Computed values

HSE06 ΔSCF on r2SCAN+rVV10 geometries gives a Si atom (in C3H9Si; bonded to 3 C, and to O of the surface) of the adsorbed product of the step O-H* + SiMe3(NMe2) → O-SiMe3* + HNMe2 on hydroxylated anatase TiO₂ (001) facet with 4.7 singly coordinated OH groups per nm² (θ = 0.78 nm⁻²) (remark: not checked against measurements; the real surface's full reconstruction is left out; the product may have lower forms) a Si 2p3/2 core-electron binding energy shift (ΔCEBE) from Si attached to N and 3 C in an isolated Me3SiNMe2 molecule of 0.13 eV. B3LYP-D4/C-PCM predicts that the second intermediate in the aqueous cleavage of the Si-N bond of Si(OPO(OH)2)(OH)2-NHSiH3 (a cluster model of nitride in phosphoric acid) by F⁻ (3 further explicit waters, etchant at 1 mol/L, associative path; at this point: adduct) has a Si–N distance to the leaving group of 2.010 Å, a d(Si–F) of the new bond of 1.692 Å and an angle of the new bond relative to the bond to the leaving group of 177 deg. DFT-r2SCAN gives an O atom (bonded to 2 In and 1 Zn; 2.49 Å from the defect) at an O vacancy (charge +2; the missing O was bonded to 3 In; nearest metals In at 2.3 Å, In at 2.5 Å, In at 3.0 Å, In at 3.2 Å and In at 3.3 Å) in amorphous In-Ga-Zn oxide (In:Ga:Zn = 5:1:6) (remark: such values missed their lab check; a learned potential made the glass; includes a lasting rearrangement of the glass) a ¹⁷O quadrupolar coupling constant C_Q of 5.26 MHz and a quadrupolar asymmetry of 0.38. HSE06 ΔSCF on r2SCAN geometries predicts that an O atom (neighbours Ga at 1.86 Å (which has 4 O), Zn at 1.93 Å (4 O), In at 2.03 Å (6 O); 3.53 Å from the defect) at interstitial H (charge -1; as H on metal; nearest metals Zn at 1.7 Å, Ga at 1.7 Å, Zn at 2.8 Å, Zn at 2.9 Å and Ga at 3.1 Å) in a-In–Ga–Zn–O with cation ratio In:Ga:Zn = 5:1:3 (remark: not checked against measurements; a learned potential made the glass; usually not the lowest form at this charge; includes a lasting rearrangement of the glass; without the cell's charged background, about 0.2 eV higher per unit of positive charge) has a ΔBE(O 1s) relative to the O mean in the defect-free film of -0.68 eV. HSE06 ΔSCF on r2SCAN+rVV10 geometries gives a surface O atom (bonded to Si, and to Ga of the adsorbate; 0.3 Å below the adsorbate-free surface's top heavy atom) beside the adsorbed product of the step O-GaMe2* + H2O → O-GaMe(OH)* + CH4 (earlier: GaMe3 binds at O-H and loses Me as CH4) on α-cristobalite SiO₂(101) with 4.9 Q³ silanols/nm² (θ = 0.61 nm⁻²) (remark: its lab check passed, but had no case like this; the product may have lower forms) an O 1s core ionization energy (relative to the vacuum level of the surface with no adsorbate, calibrated using one experimental peak) of 536.67 eV and an O 1s core-level shift with respect to the substrate line of -1.28 eV. ωB97X-D3(BJ) predicts that gaseous GeF(OH)3⁻ (doublet, anion of: fluorotrihydroxygermane) has an energy of zero-point vibrations of 1.167 eV, a lowest harmonic vibrational wavenumber of 130 cm^-1 and a highest vibrational frequency in the harmonic approximation of 3881 cm^-1. DFT-r2SCAN gives a Mn interstitial defect in zincblende SiGe (F4̄3m, No. 216) (ordered compound, not a random alloy, M_tot(q = +1) = 4 μB, M_tot(q = 0) = 3 μB) (remark: the spin is unsure) a mass-weighted displacement ΔQ between charge states +1 and 0 of 1.68 amu^½ Å and a maximum atomic displacement between charge states +1 and 0 of 0.09 Å. PBE0-D3(BJ)//ωB97X-D3(BJ) gives the gas-phase dissociation SnF3Br → SnF2Br + F (remark: not checked against measurements) a BDE(0 K) of 4.38 eV.